Computed values

Within EAM (force field), hcp Pb (0001) (space group No. 194) (14.6 Å film) is found to have a surface energy of 0.35 J/m2. Experiment gives Pb (Fm-3m) a mean surface energy of 0.62 J/m² (high temperature, printed temperature unit doubtful).